[DD-PBE0 on HSE06 geometries] diamond cubic Si (space group Fd-3m), Pt on Si's site next to interstitial O, charge -1, spin 1/2, about Cs symmetry (remark: sensitive to the k-mesh): spin population summed over all O atoms = 0.00 electrons, spin population summed over all Pt atoms = 0.20 electrons, spin population summed over all Si atoms = 0.80 electrons
[HSE06] interstitial O in a non-crystalline In-Ga-Zn mixed oxide (In:Ga:Zn = 1:1:4 by moles of metal) (remark: a learned potential made the glass; not checked against measurements, and a related check on crystals missed): spread (1σ) of the 0/-2 defect transition level over sites = 0.27 eV, site-to-site spread (1σ) in the (0/-2) defect level position above Ev = 0.26 eV
[r²SCAN+rVV10] a bilayer of MoSSe (S-Mo-Se from the bottom) on MoSSe (Se-Mo-S from the bottom) sliding from AbA BcB to AbA CaC stacking, sites lettered from the bottom, anions in capitals (remark: not checked against measurements): area-normalized sliding barrier = 1.747 meV/Å^2, interlayer shear strength = 471 MPa, 2D stiffness coefficient C11 of a single layer = 132.2 N/m, 2D stiffness coefficient C12 of a single layer = 31.5 N/m
[rev-vdW-DF2//r²SCAN+rVV10] amorphous Si3N4 with 4.3 NH2 and 4.3 NH per nm², etch step (*N)2(*NH)Si(NH2) + HF(g) → (*N)2(*NH)SiF + NH3(g) (HF replacing NH2), at the Si that starts bonded to N at 1.71, N at 1.71, N at 1.81 and N at 1.85 Å, whose 1.71 Å bond breaks, 1.16 nm² cell (remark: r2SCAN+rVV10 missed its lab check on barriers; its edge-sharing tetrahedra may be unusually reactive; one patch of a glass that a learned potential made; one site of one small amorphous model; other bonds change too; the surface is metastable, as it has a lower form): activation barrier (from an intermediate) = 0.87 eV, energy of the transition state with respect to the infinitely separated reactants = 0.11 eV, ΔE‡_rev (from an intermediate) = 1.87 eV, largest forward energy span between any two states of the reaction profile, including desorption = 0.88 eV